Simulation summary

Crystal	Space group	System	Method	Remark	Harmonic wavenumber [cm-1]
rutile GeO2	P42/mnm	Si on Ge's site next to a vacancy of Ge, charge -4, C1 but nearly Cs symmetry, local vibrational mode: the only one, mostly of atoms other than the defect's Si	RPBE at r2SCAN's lattice	its lab check passed, but had no case like this	959